According to PBEsol, W2MoSi6 [C222] (-2% biaxial strain in the (001) plane) has a maximum first-shell W–neighbour separation r_max of 2.609 Å and an out-of-plane strain normal to (001) of 1.339 %.
At the r2SCAN level, monoclinic W2Mo2BP [P21, No. 4] (+0.5% uniaxial strain along [100]) shows a maximum first-shell W–neighbour separation r_max of 2.432 Å and an average strain perpendicular to the loading direction of -0.153 %.
According to r2SCAN, monoclinic Ta4WTiC6 [C2/m, No. 12] (+2.4% biaxial strain in the (100) plane) has a maximum first-shell W–neighbour separation r_max of 2.267 Å and an out-of-plane strain normal to (100) of -1.603 %.
According to PBE, TiWO5 [Amm2] (-3% biaxial strain in the (100) plane) has a maximum first-shell W–neighbour separation r_max of 2.007 Å and an out-of-plane strain normal to (100) of 0.392 %.
At the PBEsol level, orthorhombic Hf2W [Cmmm, No. 65] (+2.4% uniaxial strain along [010]) shows a maximum first-shell W–neighbour separation r_max of 2.637 Å and an average strain perpendicular to the loading direction of -0.640 %.
At the r2SCAN level, HfW2TiO8 [P2/m] (-1.2% biaxial strain in the (001) plane) shows a maximum first-shell W–neighbour separation r_max of 2.043 Å and an out-of-plane strain normal to (001) of 1.586 %.
At the PBEsol level, orthorhombic ordered W0.5Mo0.5 [Cmmm, No. 65] (-1% biaxial strain in the (100) plane) shows a maximum first-shell W–neighbour separation r_max of 2.714 Å and an out-of-plane strain normal to (100) of 0.742 %.
At the r2SCAN level, WTi3Si4 [Pmm2] (at 4 GPa) shows a maximum first-shell W–neighbour separation r_max of 2.964 Å and a volume change of -2.455 %.